First-principles data

Compound, Case, Theory, Remark, Result
reaction SiCl4* → SiCl3* + Cl* on Si-terminated MnP-type RhSi(011) (axes b < a < c) precovered with 3.8 CH2CHCH2 per nm², cell cross-section 1.58 nm^2, r²SCAN+rVV10//rev-vdW-DF2, "the same calculation in rev-vdW-DF2 missed its lab check on clean surfaces' barriers; counts from the reactant's rearranged layer; the top may be too high, as its layer is in a higher form than the reactant's; the barrier may be too low, as DFT didn't follow the whole path", energy of the transition state relative to the gas-phase reactant 1.61 eV
breakdown of Ru(CO)₅* into Ru(CO)₄* and CO* on an Ru(0001) surface carrying a preadsorbed O layer of 5.0 atoms per nm², cell cross-section 1.59 nm^2, r²SCAN+rVV10//rev-vdW-DF2, the same calculation in rev-vdW-DF2 missed its lab check on clean surfaces' barriers, "energy of the transition state relative to the gas-phase reactant -4.34 eV; energy of the transition state less that on the clean surface, both relative to the gas 0.89 eV"